DFT results

TPSS run on AgAuCs2KP2Rb (#1) (remark: doubtful: it includes the strain energy of another functional's geometry) finished: energy of mixing from Cs2KRbAu2P2 and Cs2KRbAg2P2 in the Pm structure = -1.865 meV/atom